DFT results

Formula & Space group & Method & Computed band-gap energy [eV] \\
\hline
rhombohedral Mn3In3SnSbO12 & R3 & r²SCAN+U & 0.85 \\
cubic Cs3LaF6 & Ia-3 & HSE06 & 7.25 \\